Calculated properties

1. slab model of the tetragonal Hf0.5Zr0.5O2 (001) surface (P42/nmc, free-standing, 8 cation layers), indexed on a 3.6 × 3.6 × 5.2 Å cell, Hf and Zr in alternate planes, with 2 H2O taken up on each face per 26 Å² cell: r2SCAN+rVV10 (remark: not checked against measurements; it may have no barrier to the lower form; only metastable) surface stress f along the 5.06 Å cell axis (f > 0 for tension) -1.63 N/m, surface stress f_⊥ (perpendicular to the 5.06 Å cell edge, positive for tension) -1.50 N/m, magnitude of the surface shear stress along the 5.06 Å cell edge 0.56 N/m